DFT-PBEsol run on Hf6AlSiC4 (P-6m2), neutral Si interstitial, 36-atom cell finished: density of states within about 0.4 eV of the Fermi level = 0.251 states/eV per atom